First-principles data

Formula, Symmetry, Functional, Remark, Energy relative to the P6/mmm structure [meV/atom]
zincblende SnSb, -, SevenNet-0 (machine-learned potential), -, -62.67
body-centered cubic Nb, -, r²SCAN, doubtful: it includes the strain energy of another functional's geometry, -190.3
WS3, Pm-3m, r²SCAN, doubtful: it includes the strain energy of another functional's geometry, 52.38
body-centered cubic Zr, -, LDA (VWN), doubtful: it includes the strain energy of another functional's geometry, 73.03
ReO3-type WO3, -, GGA-PBEsol, -, 0.94
bcc Ti, -, MEAM (force field), -, 16.96